Simulation summary

- Al$_2$GaP$_2$As (No. 156), +3% biaxial strain in the (0001) plane: PBE0 calculated VBM–CBM gap 2.48 eV
- TaNbN$_2$ (No. 164): MACE-MPA-0 (machine-learned potential) arithmetic mean of the Voigt and Reuss shear moduli 166.1 GPa, Young's modulus (Voigt–Reuss–Hill average) 436.9 GPa, elastic stiffness constant C$_{11}$ 626.9 GPa, elastic stiffness constant C$_{12}$ 286.6 GPa, elastic stiffness constant C$_{13}$ 257.6 GPa, elastic stiffness constant C$_{33}$ 690.9 GPa